According to GGA-PBEsol, the (100) surface plane of t-HfO₂ (d_slab = 3.6 Å) (remark: doubtful: the cells may differ in a second way, such as a distortion that only some of them made, so their differences needn't come from the stated change) has a surface energy per unit area of 1.0 J/m^2.
At the GGA-PBEsol level, Cd(In) in orthorhombic indium copper oxide InCu₃O₂ (Ibam, no. 72) (dopant: Cd, 16.7%) shows a DOS within ~0.4 eV of E_F of 0.226 states/eV per atom.